Q: What does DD-RSH-CAM give for a Cu_Be center in wurtzite beryllia (space group P63mc) (remark: this method missed its lab check)?
A: The lowest thermodynamically stable charge state is -3 e.

Task: estimate the r2SCAN with HSE06 band edges result for a Ge_Ta center in ferroelectric lithium tantalate (space group R3c) (remark: a charge may not be stable; a further charge may be stable; this method missed its lab check).
Answer: lowest thermodynamically stable charge state -3 e

Task: estimate the r2SCAN with HSE06 band edges result for a Cr_Hf center in HZO (space group Cmmm) (remark: a charge may not be stable; the carriers may be the host's own; this method missed its lab check).
Answer: lowest thermodynamically stable charge state -3 e

Q: What does hybrid DFT (HSE06) give for a N_i center in baddeleyite (zirconium oxide) (remark: a lower state may be missing; the guest may have taken a host atom's site; a further charge may be stable; this method missed its lab check)?
A: The lowest thermodynamically stable charge state is -3 e.

Task: estimate the DD-RSH-CAM result for a Mo_Ti center in tausonite (strontium titanium oxide) (remark: a charge may not be stable; a further charge may be stable).
Answer: lowest thermodynamically stable charge state -1 e

Task: estimate the r2SCAN+rVV10 with HSE06 band edges result for a Pt_Mo center in 2H-molybdenum(IV) sulfide (remark: a charge may not be stable).
Answer: lowest thermodynamically stable charge state -2 e

Task: estimate the r2SCAN with HSE06 band edges result for Fe on Ge's site in diamond-cubic Ge (space group Fd-3m) (remark: a further charge may be stable; a charge may not be stable; this method missed its lab check).
Answer: lowest thermodynamically stable charge state -2 e

Task: estimate the DD-RSH-CAM result for a Pd_i center in zinc(II) oxide (remark: a lower state may be missing; a further charge may be stable; this method missed its lab check).
Answer: lowest thermodynamically stable charge state 0.00 e

Task: estimate the hybrid DFT (HSE06) result for a H_N center in α-silicon nitride (at the 2a Wyckoff position with 3 Si nearest neighbours, average distance 1.73 Å) (remark: a further charge may be stable; the carriers may be the host's own; a charge may not be stable).
Answer: lowest thermodynamically stable charge state -4 e

Task: estimate the r2SCAN with HSE06 band edges result for Co on Al's site in ScAl7N8 (space group Cm) (an ordered alloy, on the 2a site with 4 N neighbours at a mean 1.91 Å) (remark: this method missed its lab check).
Answer: lowest thermodynamically stable charge state -2 e

Q: What does r2SCAN with HSE06 band edges give for a B_N center in orthorhombic tantalum(V) nitride (4c site, 4-fold coordinated by tantalum, average site–Ta distance 2.14 Å) (remark: a charge may not be stable; a further charge may be stable)?
A: The lowest thermodynamically stable charge state is -2 e.

Q: What does DD-RSH-CAM give for a W_B center in hexagonal boron nitride?
A: The lowest thermodynamically stable charge state is -2 e.

Task: estimate the DD-RSH-CAM result for a C_i center in aluminum arsenide (remark: a lower state may be missing; this method missed its lab check).
Answer: lowest thermodynamically stable charge state -2 e

Task: estimate the hybrid DFT (HSE06) result for Er on W's site in 2H-WS2 (space group P63/mmc) (remark: a charge may not be stable; not checked against measurements).
Answer: lowest thermodynamically stable charge state -3 e

Q: What does hybrid DFT (HSE06) give for a Ti_C center in 4H-silicon carbide (space group P63mc) (Wyckoff 2b site, 4-fold coordinated by Si, mean neighbour distance 1.88 Å) (remark: this method missed its lab check)?
A: The lowest thermodynamically stable charge state is -1 e.

Q: What does DD-RSH-CAM give for interstitial C in Ge4Se3S (space group P-1) (an ordered alloy) (remark: a lower state may be missing; a further charge may be stable; this method missed its lab check)?
A: The lowest thermodynamically stable charge state is -2 e.